Simulation summary

[DFT (PBEsol)] K-In-Ga compound KIn2Ga in F-43m, No. 216: formation enthalpy = 0.02 eV/atom
[PET-OMat-S (machine-learned potential)] aluminum selenide Al2Se3 in R3, No. 146, neutral aluminum monovacancy (3-fold site), Al-rich environment, 30 atoms per supercell (remark: doubtful: the cell, or its vacuum, may be too small for this result): energy of formation = 2.03 eV
[r2SCAN+D3(BJ)-ATM] lanthanum yttrium oxide LaYO3 in R32, No. 155, (10-10) surface, 3.5 Å thin film (remark: doubtful: it includes the strain energy of another functional's geometry): surface formation energy = 0.88 J m-2
[HSE06@PBE] matlockite-type PbFBr (100), 10.4 Å thin film: ionisation energy = 6.76 eV